When ordered Zr0.5Ti0.5CoNiZn (No. 115) is calculated with PBEsol (remark: doubtful: the cell and its end members may not have kept one structure), the enthalpy of mixing ΔH_mix from the I-4m2 end members TiCoNiZn and ZrCoNiZn is 5.844 meV per atom.